Calculations on Ge4SeTe2S (Cm) with evGW@r²SCAN (remark: doubtful) yield a median energy of the optical transitions of 1.522 eV.
Calculations on TiLi2K2S4 (P1) with DFT-r2SCAN yield a median energy of the optical transitions of 5.530 eV.
Calculations on Si4As3NO2 (P1) with DFT-HSE06 yield a median energy of the optical transitions of 5.901 eV.
Calculations on LaAgSeSO8 (P3m1) with DFT-r2SCAN yield a median energy of the optical transitions of 10.18 eV.
With DFT-HSE06, we obtain for Ta2ScYO8 (P2) a median energy of the optical transitions of 10.29 eV and an energy of mixing from YTaO4 and ScTaO4 in the P2/c structure of 16.88 meV/atom.
Calculations on CaSnP2O8 (C2/m) with DFT-r2SCAN yield a median energy of the optical transitions of 12.32 eV.
With DFT-r2SCAN, we obtain for AlAgNaBS4 (C2) a median energy of the optical transitions of 6.835 eV.
Calculations on Cd8S6TeSe (Pm) with evGW0@r²SCAN yield a median energy of the optical transitions of 6.421 eV.